First-principles data

Calculations on Sr at the In position in c-indium(III) oxide (on the 8a site with 6 O neighbours at a mean 2.18 Å) with hybrid DFT (HSE06) yield a d_NN(Sr–O) at q = +1 of 2.39 Å, an off-center distance of the Sr dopant, charge state +1 of 0.02 Å, a d_NN(Sr–O) at q = -1 of 2.41 Å and an off-center distance of the Sr dopant, charge state -1 of 0.00 Å.

With DFT (r2SCAN), we obtain for Sr at the Ti position in tetragonal BTO (P4mm) (remark: the perfect host is probably unstable at 0 K) a d_NN(Sr–O) at q = 0 of 2.26 Å, an off-center distance of the Sr dopant, charge state 0 of 0.29 Å, a d_NN(Sr–O) at q = -2 of 2.25 Å and an off-center distance of the Sr dopant, charge state -2 of 0.07 Å.